DFT results

r2SCAN meta-GGA run on VW6Tl (P4/nmm) finished: net spin moment = 0.00 μB/atom
DFT (PBEsol) run on cubic Laves phase TaCr2 finished: calculated density = 11.74 g/cm3, E_hull (compound itself excluded from the hull) = -59 meV/atom, electronic density of states at the Fermi level N(E_F) = 0.97 per eV per atom; vs experiment: TaCr2 (phase not stated): density 11.23 g/cm³ (X-ray density)
r2SCAN+rVV10 run on La3SbP2 (Immm) finished: formation enthalpy = -1.67 eV atom⁻¹
r2SCAN+rVV10 run on ZnAl2GeAs4 (I-42m) finished: formation enthalpy = -0.40 eV atom⁻¹
r2SCAN+rVV10 run on LiMg2AsI2 (P-3m1) finished: net spin moment = 0.00 μB/atom
RPBE run on hexagonal PtSn, (10-10) facet finished: CO adsorption energy (RPBE) = -0.30 eV
r2SCAN+rVV10 run on Ti13W2O32 (C2) finished: calculated density = 4.63 g/cm3, E_hull (compound itself excluded from the hull) = 27 meV/atom, cohesion energy = 6.83 eV atom⁻¹
r2SCAN+rVV10 run on Cs2As6Te (P1) finished: net spin moment = 0.00 μB/atom
r2SCAN meta-GGA run on HfPt5Si (P4/mmm) finished: net spin moment = 0.00 μB/atom
r2SCAN meta-GGA run on Ta3Be2Si (Fddd), (011) facet finished: vacuum work function = 4.08 eV
r2SCAN+rVV10 run on Pd4InAl (Pmc2_1) finished: atomic volume = 15.3 Å³/atom
HSE06 hybrid DFT run on CsZr2(AsO4)3 (R-3c) finished: computed minimum direct band gap = 6.66 eV, computed electronic band gap E_g with SOC included = 6.66 eV
r2SCAN+rVV10 run on K2TaNiAs2 (P-4m2) finished: shear modulus G = 9 GPa, elastic modulus = 22 GPa
r2SCAN meta-GGA run on bismuth copper oxyselenide (P4/nmm) finished: formation enthalpy = -0.72 eV atom⁻¹
HSE06+D3 run on In3O2(OH)4F (P21) finished: computed minimum direct band gap = 3.15 eV, computed electronic band gap E_g with SOC included = 3.15 eV, calculated density = 5.10 g/cm3, E_hull (compound itself excluded from the hull) = 64 meV/atom
r2SCAN+rVV10 run on Sn3O2F2 (Fdd2) finished: net spin moment = 0.00 μB/atom
r2SCAN meta-GGA run on HgBeF4 (I4_1/amd) finished: atomic volume = 12.6 Å³/atom
r2SCAN meta-GGA run on ZnMoN2 (P6_3mc) finished: shear modulus G = 125 GPa, elastic modulus = 323 GPa
DFT (PBEsol) run on Ac2NTe (P4/nmm) finished: net spin moment = 0.00 μB/atom
r2SCAN meta-GGA run on Ru2NbGe (I4/mmm) finished: net spin moment = 0.00 μB/atom
DFT (PBEsol) run on CsSc20S22 (Pmm2) finished: net spin moment = 0.00 μB/atom
HSE06 hybrid DFT run on AcSeF (P4/nmm) finished: computed minimum direct band gap = 2.47 eV, computed electronic band gap E_g with SOC included = 2.25 eV, calculated density = 7.98 g/cm3, E_hull (compound itself excluded from the hull) = 23 meV/atom
HSE06 hybrid DFT run on clinoenstatite (magnesium metasilicate) finished: computed minimum direct band gap = 6.74 eV, calculated density = 3.19 g/cm3, E_hull (compound itself excluded from the hull) = 5 meV/atom; vs experiment: density 3.19 g/cm³ (clinoenstatite); MgSiO3 (enstatite, Pbca): band gap 8.8 eV (300 K, normal-incidence specular reflectance)
r2SCAN meta-GGA run on NaIr2Si2 (P4/mbm) finished: net spin moment = 0.00 μB/atom